Computed values

Q: What does r²SCAN give for a (310) slab of Hf$_{3}$Zn$_{5}$ in Cmcm, no. 63?
A: The specific surface energy is 1.85 J m-2.

Q: What does r²SCAN give for Sr$_{2}$TeF$_{2}$ in P$\bar{3}$m1, no. 164?
A: The bulk modulus B$_{0}$ is 46 GPa.

Q: What does r²SCAN give for Ba$_{2}$ScO$_{4}$ in I4/mmm, no. 139?
A: The calculated band-gap energy is 0.00 eV.

Task: estimate the r2SCAN+rVV10 result for Ba4MgSi2N6 in Fddd.
Answer: G-modulus 32 GPa and Young modulus 86 GPa